Computed values

| Compound | Symmetry | Method | Result |
|---|---|---|---|
| Al$_4$IrSrSi$_2$ | #123 | PET-OMAD-S (machine-learned potential) | elastic constant C44 65.02 GPa; Poisson's ratio (Hill average) 0.250; longitudinal speed of sound in a polycrystal 5.608 km/s; transverse speed of sound in a polycrystal 3.236 km/s; elastic Debye temperature 405.8 K |
| BiMgRb | #129 | PET-OMat-S (machine-learned potential) | elastic constant C44 9.73 GPa; Poisson's ratio (Hill average) 0.229; longitudinal speed of sound in a polycrystal 2.634 km/s; transverse speed of sound in a polycrystal 1.561 km/s; elastic Debye temperature 154.2 K |
| AuInSb | P4/nmm | MACE-MPA-0 (machine-learned potential) | elastic constant C44 0.61 GPa; Poisson's ratio (Hill average) 0.462 |
| PbGe$_7$ | #115 | MACE-MPA-0 (machine-learned potential) | elastic constant C44 31.90 GPa; Poisson's ratio (Hill average) 0.296; longitudinal speed of sound in a polycrystal 4.012 km/s; transverse speed of sound in a polycrystal 2.158 km/s; elastic Debye temperature 244.1 K |
| InY$_2$CaS | #123 | SevenNet-0 (machine-learned potential) | elastic constant C44 10.53 GPa; Poisson's ratio (Hill average) 0.357; longitudinal speed of sound in a polycrystal 4.825 km/s; transverse speed of sound in a polycrystal 2.277 km/s; elastic Debye temperature 249.6 K |
| K$_2$Fr$_2$OI$_2$ | #139 | optPBE-vdW | elastic constant C44 -0.58 GPa |
| AuLiZn$_6$Pt$_4$ | #139 | MACE-MPA-0 (machine-learned potential) | elastic constant C44 60.74 GPa; Poisson's ratio (Hill average) 0.322; longitudinal speed of sound in a polycrystal 3.789 km/s; transverse speed of sound in a polycrystal 1.941 km/s; elastic Debye temperature 263.6 K |
| MgHfRuCu | F-43m | DFT-PBEsol | elastic constant C44 67.49 GPa; Drude plasma energy (mean over directions) 5.321 eV; resistivity times mean free path, ρλ (mean over directions) 9.323 10⁻¹⁶ Ω m²; Poisson's ratio (Hill average) 0.363; longitudinal speed of sound in a polycrystal 4.529 km/s; transverse speed of sound in a polycrystal 2.099 km/s |
| AuRb$_3$I$_2$ | #139 | PET-OMat-S (machine-learned potential) | elastic constant C44 2.85 GPa; Poisson's ratio (Hill average) 0.267; longitudinal speed of sound in a polycrystal 1.934 km/s; transverse speed of sound in a polycrystal 1.091 km/s; elastic Debye temperature 97.76 K |
| Ta2RuNi | P4/mmm | PET-OMat-S (machine-learned potential) | elastic constant C44 93.02 GPa; Poisson's ratio (Hill average) 0.378; longitudinal speed of sound in a polycrystal 4.600 km/s; transverse speed of sound in a polycrystal 2.040 km/s; elastic Debye temperature 276.8 K |
| NbPdGa | P63/mmc | SevenNet-0 (machine-learned potential) | elastic constant C44 32.09 GPa; Poisson's ratio (Hill average) 0.399; longitudinal speed of sound in a polycrystal 5.002 km/s; transverse speed of sound in a polycrystal 2.051 km/s; elastic Debye temperature 274.4 K |
| Al$_4$PdSi | #123 | PET-OMat-S (machine-learned potential) | elastic constant C44 41.43 GPa; Poisson's ratio (Hill average) 0.364; longitudinal speed of sound in a polycrystal 5.782 km/s; transverse speed of sound in a polycrystal 2.670 km/s; elastic Debye temperature 343.4 K |